Compound  Functional  Remark  n-type SBH [eV]  p-type SBH [eV]
Zr2Pd on an AlGaN2(0001) substrate  r2SCAN with HSE06 band edges  this method failed its lab check  1.31  2.87
Fd-3m LaRh2(110) on I-42d AgInTe2(110)  r2SCAN+rVV10 with HSE06 band edges  this method failed a lab check: a barrier's change between two metals on one substrate  -0.03  0.83
NbRh3(111)/monoclinic ZrO2(110) interface  r2SCAN+rVV10 with HSE06 band edges  this method failed a lab check: a barrier's change between two metals on one substrate  1.72  3.49
NiSi on an AlSb(001) substrate  r2SCAN with HSE06 band edges  this method failed a lab check: a barrier's change between two contacts on one III–V crystal; this method failed a lab check: a barrier's change between two nitrides or other such compounds on Si or Ge  0.83  0.74